Calculated properties

Within MACE-MPA-0 (machine-learned potential), ordered In₀.₃₇₅Ga₀.₃₇₅Al₀.₂₅N [Pm] is found to have an energy of mixing from Ga3AlN4 and In3AlN4 in the Pmc21 structure of 14.19 meV/atom.
ordered In₀.₆₂₅Ga₀.₁₂₅Al₀.₂₅N [Pm] was studied in GFN1-xTB (tight binding), where its energy of mixing from Ga3AlN4 and In3AlN4 in the Pmc21 structure equals -23.97 meV/atom.